According to r²SCAN, CuO6PtTa (#102) has an electron DOS mass m_de of 5.9 m_0, an effective density of states in the conduction band at 300 K of 3.6e+20 per cm³, an energy offset of the next same-spin conduction band of 0.00 eV, an effective mass of a hole (m*_h) of 3.8 m_0, a density-of-states mass m_d* for holes of 6.6 m_0 and a VB effective density of states at 300 K of 4.2e+20 per cm³.
According to r²SCAN, MgCd3O4 (Cmmm) has an electron DOS mass m_de of 0.19 m_0, an effective density of states in the conduction band at 300 K of 2.2e+18 per cm³, a gap to the next-higher conduction band of 4.22 eV, an effective mass of a hole (m*_h) of 0.86 m_0, a density-of-states mass m_d* for holes of 2.4 m_0 and a VB effective density of states at 300 K of 9.4e+19 per cm³.
According to r²SCAN+rVV10, CaCl4Cs2 (#139) has an electron DOS mass m_de of 0.45 m_0, an effective density of states in the conduction band at 300 K of 7.5e+18 per cm³, a gap to the next-higher conduction band of 0.21 eV, an effective mass of a hole (m*_h) of 8.5 m_0, a density-of-states mass m_d* for holes of 9.3 m_0 and a VB effective density of states at 300 K of 7.1e+20 per cm³.
According to r²SCAN+U, CsF6Fe3O6Se2 (#164) has an electron DOS mass m_de of 20 m_0, an effective density of states in the conduction band at 300 K of 2.3e+21 per cm³, an energy offset of the next same-spin conduction band of 0.00 eV, an absolute energy difference between the majority- and minority-spin conduction band edges of 0.17 eV, an effective mass of a hole (m*_h) of 1.7 m_0 and a density-of-states mass m_d* for holes of 2.3 m_0.
According to r²SCAN, ordered Rb0.25K0.25Na0.5Li3SiO4 (#87) has an electron DOS mass m_de of 0.54 m_0, an effective density of states in the conduction band at 300 K of 1e+19 per cm³, a gap to the next-higher conduction band of 1.16 eV, an effective mass of a hole (m*_h) of 4.6 m_0, a density-of-states mass m_d* for holes of 5.8 m_0 and a VB effective density of states at 300 K of 3.5e+20 per cm³.
According to r²SCAN, AgCu2HS2O10 (C2/m) has an electron DOS mass m_de of 13 m_0, an effective density of states in the conduction band at 300 K of 1.2e+21 per cm³, a gap to the next-higher conduction band of 0.39 eV, an effective mass of a hole (m*_h) of 4.1 m_0, a density-of-states mass m_d* for holes of 4.4 m_0 and a VB effective density of states at 300 K of 2.4e+20 per cm³.
At the r²SCAN level, MoNaO6Te (#163) shows an electron DOS mass m_de of 6.8 m_0, an effective density of states in the conduction band at 300 K of 4.5e+20 per cm³, an energy offset of the next same-spin conduction band of 0.01 eV, an effective mass of a hole (m*_h) of 2.6 m_0, a density-of-states mass m_d* for holes of 5.2 m_0 and a VB effective density of states at 300 K of 3e+20 per cm³.
At the r²SCAN+rVV10 level, Ho2Te3 (#70) shows an electron DOS mass m_de of 0.88 m_0, an effective density of states in the conduction band at 300 K of 2.1e+19 per cm³, a gap to the next-higher conduction band of 0.00 eV, an effective mass of a hole (m*_h) of 0.47 m_0, a density-of-states mass m_d* for holes of 0.83 m_0 and a VB effective density of states at 300 K of 1.9e+19 per cm³.